nucleophilic cleavage of the Si–Si bond by HO2⁻(aq) (O–O intact) in the silicon model cluster SiH2(SiH3)-SiH3, 3 additional explicit H₂O, etchant at 1 mol L⁻¹, associative reaction path by ωB97M-V/C-PCM//B3LYP-D4 (remark: this method missed its lab check) -> Gibbs energy of the reactant complex relative to the separated reactants (25 °C) 22.3 kJ/mol, Gibbs energy of the first transition state relative to the separated reactants (Si-O forms, 25 °C) 24.6 kJ/mol, Gibbs energy of the first intermediate relative to the separated reactants (adduct, 25 °C) 13.6 kJ/mol, Gibbs energy of the second intermediate relative to the separated reactants (with the bond broken and a new group on the center, 25 °C) 44.3 kJ/mol, Gibbs energy of the product complex relative to the separated reactants (25 °C) -66.2 kJ/mol
the aqueous oxidation of the Si-Ge bond of SiH(SiH3)2-GeH3 (a cluster model of SiGe) by peracetic acid, 3 further explicit waters, etchant at 1 mol/L, one-step oxidation by r²SCAN-D4/SMD//B3LYP-D4 (remark: this method missed its lab check) -> Gibbs energy of the reactant complex relative to the separated reactants (25 °C) 23.6 kJ/mol, Gibbs energy of the transition state relative to the separated reactants (Si-O forms, Ge-O forms, Si-Ge breaks, O-O breaks and 2 H transfers, 25 °C) 84.1 kJ/mol, Gibbs energy of the product complex relative to the separated reactants (25 °C) -373.9 kJ/mol
the aqueous cleavage of the Si-H bond of SiH2F-H by water, 3 further explicit waters, in pure water, associative path by DLPNO-CCSD(T)/CBS//B3LYP-D4 plus ωB97M-V/SMD solvation (remark: this method missed its lab check) -> Gibbs energy of the reactant complex relative to the separated reactants (25 °C) 23.2 kJ/mol, Gibbs energy of the first intermediate relative to the separated reactants (adduct, 25 °C) 21.7 kJ/mol, Gibbs energy of the second intermediate relative to the separated reactants (adduct, 25 °C) 79.8 kJ/mol, Gibbs energy of the third transition state relative to the separated reactants (Si-H breaks and H transfer, 25 °C) 83.7 kJ/mol, Gibbs energy of the product complex relative to the separated reactants (25 °C) -69.0 kJ/mol
F⁻-induced Si–Sn bond scission in the SiGeSn model cluster SiH3-SnH3 in water, 3 additional explicit H₂O, etchant at 1 mol L⁻¹, associative reaction path by ωB97M-V/C-PCM//B3LYP-D4 (remark: this method missed its lab check) -> Gibbs energy of the reactant complex relative to the separated reactants (25 °C) 42.4 kJ/mol, Gibbs energy of the first transition state relative to the separated reactants (Si-F forms, 25 °C) 49.3 kJ/mol, Gibbs energy of the first intermediate relative to the separated reactants (adduct, 25 °C) 17.2 kJ/mol, Gibbs energy of the second intermediate relative to the separated reactants (with the bond broken and a new group on the center, 25 °C) 24.3 kJ/mol, Gibbs energy of the third intermediate relative to the separated reactants (with the bond broken and a new group on the center, 25 °C) 8.4 kJ/mol, Gibbs energy of the fourth transition state relative to the separated reactants (H transfer, 25 °C) 47.8 kJ/mol
the aqueous cleavage of the Si-O bond of Si(OH)3-OSiH3 (a cluster model of SiO2) by HF, 3 further explicit waters, etchant at 1 mol/L, associative path by DLPNO-CCSD(T)/CBS//B3LYP-D4 plus ωB97M-V/SMD solvation (remark: this method missed its lab check) -> Gibbs energy of the reactant complex relative to the separated reactants (25 °C) 22.3 kJ/mol, Gibbs energy of the first transition state relative to the separated reactants (Si-F forms and 2 H transfers, 25 °C) 66.8 kJ/mol, Gibbs energy of the first intermediate relative to the separated reactants (adduct, 25 °C) 42.7 kJ/mol, Gibbs energy of the second intermediate relative to the separated reactants (adduct, 25 °C) 45.6 kJ/mol, Gibbs energy of the product complex relative to the separated reactants (25 °C) 10.1 kJ/mol
the aqueous cleavage of the Si-O bond of Si(OSiH3)2F-OSiH3 (a cluster model of SiO2) by water (helped by H2PO4⁻), 3 further explicit waters, etchant at 1 mol/L, associative path by LC-ωPBE-D3(BJ)/SMD//B3LYP-D4 (remark: this method missed its lab check) -> Gibbs energy of the reactant complex relative to the separated reactants (25 °C) 23.3 kJ/mol, Gibbs energy of the first transition state relative to the separated reactants (Si-O forms, 25 °C) 49.0 kJ/mol, Gibbs energy of the first intermediate relative to the separated reactants (adduct, 25 °C) 36.6 kJ/mol, Gibbs energy of the second transition state relative to the separated reactants (H transfer, 25 °C) 38.8 kJ/mol, Gibbs energy of the second intermediate relative to the separated reactants (adduct, 25 °C) 33.8 kJ/mol, Gibbs energy of the third intermediate relative to the separated reactants (adduct, 25 °C) 44.0 kJ/mol
cleavage of the In–P bond by aqueous OH⁻ in the In(OH)2(H2O)-PH2 cluster model of InP, hydrolysis reaction, 3 additional explicit waters, etchant concentration 1 mol/L by DLPNO-CCSD(T)/CBS//B3LYP-D4 plus ωB97M-V/SMD solvation (remark: this method missed its lab check; includes the metal's uptake of water; the metal may hold too few waters) -> Gibbs energy of the reactant complex relative to the separated reactants (25 °C) -38.4 kJ/mol, Gibbs energy of the first transition state relative to the separated reactants (In-O forms and In-P breaks, 25 °C) 78.4 kJ/mol, Gibbs energy of the intermediate relative to the separated reactants (with the bond broken and no new group other than water on the metal, 25 °C) 60.6 kJ/mol, Gibbs energy of the second transition state relative to the separated reactants (H transfer, 25 °C) 64.2 kJ/mol, Gibbs energy of the product complex relative to the separated reactants (25 °C) -9.2 kJ/mol
aqueous cleavage of the Si-Si bond of Si(OSiH3)2(SiH3)-SiH3 (a cluster model of silicon under its native oxide) by water, extra explicit H2O: 3, medium: pure water, mechanism: direct with no adduct by r²SCAN-D4/SMD//B3LYP-D4 (remark: this method missed its lab check) -> Gibbs energy of the reactant complex relative to the separated reactants (25 °C) 25.6 kJ/mol, Gibbs energy of the first transition state relative to the separated reactants (Si-O forms, Si-Si breaks and H transfer, 25 °C) 86.4 kJ/mol, Gibbs energy of the intermediate relative to the separated reactants (with the bond broken and a new group on the center, 25 °C) 61.2 kJ/mol, Gibbs energy of the second transition state relative to the separated reactants (3 H transfers, 25 °C) 55.3 kJ/mol, Gibbs energy of the product complex relative to the separated reactants (25 °C) -94.0 kJ/mol
attack of an F⁻ ion on Ge(GeH3)F2–H (a cluster mimicking germanium) with Ge–H bond cleavage under aqueous conditions, 3 additional explicit H₂O, etchant at 1 mol L⁻¹, associative reaction path by LC-ωPBE-D3(BJ)/SMD//B3LYP-D4 (remark: this method missed its lab check) -> Gibbs energy of the reactant complex relative to the separated reactants (25 °C) 36.6 kJ/mol, Gibbs energy of the first intermediate relative to the separated reactants (adduct, 25 °C) 11.3 kJ/mol, Gibbs energy of the second transition state relative to the separated reactants (Ge-O forms, 25 °C) 75.0 kJ/mol, Gibbs energy of the second intermediate relative to the separated reactants (adduct, 25 °C) 70.6 kJ/mol, Gibbs energy of the third transition state relative to the separated reactants (Ge-H breaks and 3 H transfers, 25 °C) 148.5 kJ/mol, Gibbs energy of the product complex relative to the separated reactants (25 °C) -14.3 kJ/mol
the aqueous oxidation of the Si-Si bond of SiH2(OH)-SiH(SiH3)2 (a cluster model of silicon) by HO2⁻, 3 further explicit waters, etchant at 1 mol/L, multistep oxidation by ωB97M-V/SMD//B3LYP-D4 (remark: this method missed its lab check) -> Gibbs energy of the reactant complex relative to the separated reactants (25 °C) -11.2 kJ/mol, Gibbs energy of the first transition state relative to the separated reactants (Si-O forms, 25 °C) 17.6 kJ/mol, Gibbs energy of the intermediate relative to the separated reactants (adduct, 25 °C) -2.0 kJ/mol, Gibbs energy of the second transition state relative to the separated reactants (Si-O forms, Si-Si breaks, O-O breaks and H transfer, 25 °C) 7.4 kJ/mol, Gibbs energy of the product complex relative to the separated reactants (25 °C) -524.7 kJ/mol
Si(NH2)3-NH2 + HF reaction in water (Si–N bond breaking, silicon nitride cluster model), 3 additional explicit H₂O, etchant at 1 mol L⁻¹, associative reaction path by r²SCAN-D4/SMD//B3LYP-D4 (remark: this method missed its lab check) -> Gibbs energy of the reactant complex relative to the separated reactants (25 °C) -9.1 kJ/mol, Gibbs energy of the first transition state relative to the separated reactants (Si-F forms, 25 °C) 3.0 kJ/mol, Gibbs energy of the intermediate relative to the separated reactants (adduct, 25 °C) -55.0 kJ/mol, Gibbs energy of the second transition state relative to the separated reactants (Si-N breaks, 25 °C) -34.2 kJ/mol, Gibbs energy of the product complex relative to the separated reactants (25 °C) -105.3 kJ/mol
Ge–H bond rupture in aqueous medium with F⁻ as the etching species (SiGe represented by the cluster Ge(GeH3)2(SiH3)–H), with 3 extra water molecules treated explicitly, 1 mol L⁻¹ etchant, direct pathway involving no adduct by r²SCAN-D4/SMD//B3LYP-D4 (remark: this method missed its lab check) -> Gibbs energy of the reactant complex relative to the separated reactants (25 °C) 33.3 kJ/mol, Gibbs energy of the transition state relative to the separated reactants (Ge-F forms, Ge-H breaks and H transfer, 25 °C) 157.2 kJ/mol, Gibbs energy of the product complex relative to the separated reactants (25 °C) 66.9 kJ/mol